Computed values

r2SCAN run on Ag3Zn3Sn2 in Pmm2, Cd substituting for Sn (site 2 of 2), 1 in 8 finished: DOS near EF (about ±0.4 eV) = 0.271 states/eV per atom
LDA run on monoclinic NiPdSi2(010) surface in P21/m, #11, 8.4 Å thick layer finished: γ_surf = 1.96 J/m²
PBEsol run on monoclinic GeSn2N4(010) surface in P21/m, #11, 8.3 Å thick layer finished: ionization potential (IP) = 5.73 eV
PW91 run on trigonal AlIn5N6 in P3m1, #156, neutral lithium interstitial, 36-atom supercell, elemental reference states (remark: doubtful: it includes the strain energy of another functional's geometry) finished: defect formation energy = 0.39 eV
PBE run on rhombohedral ordered Mg0.625Zn0.375O in R3m, #160 finished: calculated maximum gap around the Fermi energy = 2.423 eV, calculated energy gap between occupied and unoccupied states = 2.423 eV
PBEsol run on trigonal GaIn2P3 in P3m1, #156 finished: volume = 23.6 A^3/atom
revPBE run on CoP3 skutterudite, substitutional ruthenium impurity at the cobalt site, site fraction 1/8 (remark: doubtful) finished: DOS near EF (about ±0.4 eV) = 0.099 states/eV per atom
PBEsol run on tetragonal ordered Hf0.25Zr0.75O2 in I-42m, #121 (remark: doubtful) finished: hole eff. mass (directional harmonic avg.) = 1.567 m_e